First-principles data

1. BaSr8La3O12 in P4/mmm, (101) slab: DFT (r2SCAN) (remark: perhaps lowered by a distortion) surface energy 0.66 J/m2
2. Mg4Cu15Ag5CdZn15 in R-3m, (01-12) slab: DFT (r2SCAN) surface energy 1.24 J/m2
3. BaGeSe2 in Cc, (010) slab: r²SCAN+rVV10 surface energy 0.18 J/m2
4. ScWC in F-43m, (111) surface: DFT (r2SCAN) surface energy 2.00 J/m2
5. GaSiCN in R3m, (0001) slab: DFT (r2SCAN) (remark: may be polar) surface energy 3.44 J/m2
6. IrPS in P213, (100) surface: r²SCAN+rVV10 surface energy 1.96 J/m2
7. ThB12 in Fm-3m, (311) surface: DFT (r2SCAN) surface energy 2.81 J/m2
8. Ir3Si2 in R-3c, (10-14) slab: DFT (r2SCAN) surface energy 1.88 J/m2
9. Li3MgHf12N16 in Amm2, (001) surface: DFT (r2SCAN) surface energy 1.45 J/m2
10. OF in C2/c, (001) surface: r²SCAN+rVV10 surface energy 0.10 J/m2
11. Ti2W3Mo5Re4 in P4/mmm, (113) slab: DFT (PBEsol) surface energy 3.58 J/m2
12. rhenium triboride in P-3m1, (01-11) slab: DFT (r2SCAN) surface energy 3.33 J/m2
13. CuAlSi2As4 in Pc, (011) slab: DFT (r2SCAN) (remark: may be polar) surface energy 0.73 J/m2
14. NbW5B3 in Ima2, (301) slab: r²SCAN+rVV10 surface energy 3.81 J/m2
15. Lu2Y2C3 in I213, (100) surface: DFT (r2SCAN) surface energy 1.55 J/m2
16. Cr4CN3 in P-6m2, (40-41) slab: DFT (r2SCAN) surface energy 2.19 J/m2
17. RbTlGa2Te3 in C2/m, (001) slab: r²SCAN+rVV10 surface energy 0.36 J/m2
18. HfZr2TiO8 in P-1, (211) surface: DFT (r2SCAN) surface energy 1.10 J/m2
19. LiPtGa in P63/mmc, (0001) surface: DFT (r2SCAN) surface energy 0.85 J/m2
20. Sr3Mg2CdZn3Sb6 in Cm, (102) slab: DFT (r2SCAN) (remark: perhaps lowered by a distortion) surface energy 0.48 J/m2
21. BeSiP2 in P-4m2, (001) slab: DFT (r2SCAN) surface energy 1.30 J/m2
22. KSbTe in P21/m, (110) slab: r²SCAN+rVV10 (remark: perhaps lowered by a distortion) surface energy 0.23 J/m2
23. Pb6TiO8 in P21, (001) surface: DFT (r2SCAN) surface energy 0.04 J/m2
24. Sr2TiMoO6 in Fm-3m, (100) surface: DFT (r2SCAN) surface energy 1.28 J/m2